{"formula": "tetragonal polymorph of Hf₀.₅Zr₀.₅O₂ (P42/nmc) with 12.5% of its cation sites taken by Y and 6.25% by Mo", "case": "fully relaxed, single Hf₁₃Zr₁₃Y₄Mo₂O₆₄ SQS", "xc": "r2SCAN+rVV10", "remark": "the tetragonal cell is distorted, and is tetragonal only on average", "mean Bader charge of Y [e]": 2.26, "mean Bader charge of Hf [e]": 2.73, "mean Bader charge of Zr [e]": 2.70, "mean Bader charge of Mo [e]": 2.84, "mean Bader charge of O [e]": -1.33}
{"formula": "a-Ga-Zn-O (cation ratio Ga:Zn = 1:1)", "case": "O atom (bonded to 3 Ga; to 2 Ga and 1 Zn without the defect; 1.54 Å from the defect) at an O vacancy (charge +2; the missing O was bonded to 2 Ga and 1 Zn; nearest metals Ga at 1.7 Å, Ga at 2.0 Å, Zn at 2.3 Å, Ga at 2.6 Å and Ga at 2.7 Å)", "xc": "LAK on r2SCAN geometries", "remark": "such values missed their lab check; a learned potential made the glass", "quadrupole coupling C_Q of ¹⁷O [MHz]": 5.01}